Calculated properties

[r2SCAN+rVV10] GaN (0001) slab carrying 0.75 Cl per top Ga, top Ga atom (originally bonded to 3 N and 2 Cl) carrying 1 Me2amd (the surface has 1 Cl fewer; Me2amd = N,N'-dimethylacetamidinate), surface unit cell of 1.05 nm² (remark: the polar slab has an unscreened field): Bader charge of the Ga atom = 1.70 e, total Bader charge of the ligands = -0.44 e, outward displacement of the Ga atom = 0.01 Å, length of the Ga atom's shortest bond to the surface = 1.94 Å, number of the Ga atom's remaining bonds to the surface = 3